chlorinated monoclinic HfO<sub>2</sub>(-111) with 2.3 terminal Cl per nm² and 6.9 bridging Cl per nm², one impact of a neutral 15 eV Ar atom, incident along the normal, aimed at a point 0.1 Å from the highest Hf atom, on a line that passes 0.10 Å from Hf at the top and 1.27 Å from O 1.5 Å below the top, slab at 0 K, depths below the host's highest atom, negative above it
functional: r²SCAN molecular dynamics
remark: one trajectory, not a mean
E<sub>kin</sub> of the slab at 54.8 fs: 5.80 eV
E<sub>kin</sub> of the slab at 68.4 fs: 5.08 eV
E<sub>kin</sub> of the slab at 81.9 fs: 4.74 eV
E<sub>kin</sub> of the slab at 95.1 fs: 3.82 eV
E<sub>kin</sub> of the slab at 108.2 fs: 3.42 eV
E<sub>kin</sub> of the slab at 121.3 fs: 3.49 eV

bare Cu(111), one impact of a neutral 35 eV Ar atom, incident along the normal, aimed at a point 0.1 Å from the highest Cu atom, on a line that passes 0.10 Å from Cu at the top and 1.36 Å from Cu 2.1 Å below the top, slab at 0 K, depths below the host's highest atom, negative above it
functional: r²SCAN molecular dynamics
remark: one trajectory, not a mean
E<sub>kin</sub> of the slab at 517.2 fs: 4.63 eV

bare a-InGaZnO<sub>4</sub>, one impact of a neutral 25 eV Cl atom, θ = 0° from the surface normal, impact parameter b = 0.86 Å (O, depth 2.0 Å) and 1.02 Å (Zn, depth 2.0 Å), T<sub>slab</sub> = 0 K, depth = 0 at the topmost host atom, negative above
functional: r²SCAN molecular dynamics
remark: one trajectory, not a mean; a learned potential made the glass
E<sub>kin</sub> of the slab at 32.7 fs: 14.00 eV
E<sub>kin</sub> of the slab at 49.4 fs: 16.72 eV
E<sub>kin</sub> of the slab at 101.9 fs: 10.33 eV
E<sub>kin</sub> of the slab at 143.1 fs: 9.36 eV
E<sub>kin</sub> of the slab at 185.1 fs: 8.02 eV
E<sub>kin</sub> of the slab at 269.7 fs: 8.34 eV

Mo(110) surface with θ_O = 0.5 ML in threefold hollow sites and (2×1) order, one impact of a neutral 50 eV Ar atom, incidence angle 0° from the normal, aiming point displaced 0.1 Å from the centre of the widest gap between the outermost atoms, closest approach of the incident line 1.57 Å to Mo 0.1 Å down and 1.60 Å to Mo 0.1 Å down from the top, substrate temperature 0 K, depths taken below the uppermost host atom, with negative values above it
functional: r²SCAN molecular dynamics
remark: one trajectory, not a mean
E<sub>kin</sub> of the slab at 132 fs: 8.59 eV
E<sub>kin</sub> of the slab at 173.6 fs: 13.10 eV
E<sub>kin</sub> of the slab at 383.6 fs: 9.44 eV

bare α-quartz SiO<sub>2</sub>(0001) with a siloxane-bridged termination, one impact of a neutral 25 eV Ar atom, incident along the normal, aimed at a point 0.1 Å from the highest Si atom, on a line that passes 1.57 Å from O at the top and 1.51 Å from O 0.1 Å below the top, slab at 0 K, depths below the host's highest atom, negative above it
functional: r²SCAN molecular dynamics
remark: one trajectory, not a mean
E<sub>kin</sub> of the slab at 57.5 fs: 10.42 eV
E<sub>kin</sub> of the slab at 74 fs: 11.12 eV
E<sub>kin</sub> of the slab at 115.4 fs: 7.67 eV
E<sub>kin</sub> of the slab at 530.5 fs: 2.87 eV

uncovered W(110) substrate, one impact of a neutral 25 eV H atom, incidence ⊥ surface, top-layer W 0.87 Å off the incident axis, another W 0.84 Å off it at depth 2.1 Å, slab T = 0 K, depth from the top host atom (+ below, − above)
functional: r²SCAN molecular dynamics
remark: one trajectory, not a mean; leaves out the loss to the electrons, which may be larger
E<sub>kin</sub> of the slab at 5.6 fs: 0.09 eV
E<sub>kin</sub> of the slab at 6.5 fs: 0.09 eV
E<sub>kin</sub> of the slab at 18.3 fs: 0.50 eV
E<sub>kin</sub> of the slab at 31.6 fs: 0.98 eV
E<sub>kin</sub> of the slab at 37.7 fs: 1.00 eV
E<sub>kin</sub> of the slab at 43.8 fs: 1.15 eV

dimerized Si(100) (2×1) with a single Cl chemisorbed on every dimer atom, one impact of a neutral 25 eV Ne atom, normal incidence, aimed 0.1 Å from the highest Si atom, on a line passing 0.75 Å from an Cl 1.9 Å above the top and 0.10 Å from an Si at the top, slab at 0 K, depths below the host's highest atom, negative above it
functional: r²SCAN molecular dynamics
remark: one trajectory, not a mean
E<sub>kin</sub> of the slab at 0.8 fs: 0.00 eV
E<sub>kin</sub> of the slab at 5 fs: 0.00 eV
E<sub>kin</sub> of the slab at 9.3 fs: 0.02 eV
E<sub>kin</sub> of the slab at 13.9 fs: 0.96 eV
E<sub>kin</sub> of the slab at 16.3 fs: 3.33 eV
E<sub>kin</sub> of the slab at 20.5 fs: 9.70 eV